{"formula": "Ir(111)-(2×2)-O (θ = 1/4, fcc sites)", "case": "surface Ir atom (bonded to 9 Ir, and to F of the adsorbate; 1.2 Å below the adsorbate-free surface's top heavy atom) beside reacted CF2 (split into CF (on Ir and O) and F (on Ir)), coverage 0.98 per nm²", "xc": "RPBE ΔSCF on r²SCAN+rVV10 geometries", "remark": "its lab check passed, but had no case like this; other products may be lower", "Ir 4f7/2 core-level binding energy (CLBE, Fermi-level reference, aligned to one measured peak) [eV]": 60.80, "Ir 4f7/2 binding energy shift relative to the substrate peak [eV]": -0.01}